{"compound": "Mo-substitutional In in freestanding ML 2H-MoTe2", "method": "HSE06", "remark": "such sites, shapes and spins missed their lab check", "nearest-neighbour In–Te distance in charge state +1 [Å]": 2.85, "Bader partial charge on the In atom, cell charge +1 [e]": 0.81, "nearest-neighbour In–Te distance in charge state 0 [Å]": 2.90, "Bader partial charge on the In atom, cell charge 0 [e]": 0.90, "nearest-neighbour In–Te distance in charge state -1 [Å]": 2.89, "Bader partial charge on the In atom, cell charge -1 [e]": 0.91}
{"compound": "alpha-GeTe", "system": "In-for-Ge substitution", "method": "r²SCAN+rVV10", "nearest-neighbour In–Te distance, charge state -1 [Å]": 3.04, "displacement of In from the lattice site in charge state -1 [Å]": 0.13}